Computed values

According to r2SCAN+U, Mg4Mn5(AsO4)6 (space group Pc, No. 7) (element: Mg) has an average magnesium binding energy E_b of 7.10 eV atom⁻¹, a V_avg for 100% Mg extraction of 3.55 V, a (V_filled − V_empty)/V_empty for Mg insertion of 12.5 %, an energy of the fully Mg-extracted structure relative to competing phases of 125 meV/atom and an average voltage for complete magnesium deintercalation of 3.55 V.